DFT results

Formula; Space group; Method; Remark; E_form [eV per atom]
Sr2AlNbO6; I4/m, #87; LDA; doubtful: it includes the strain energy of another functional's geometry; -3.4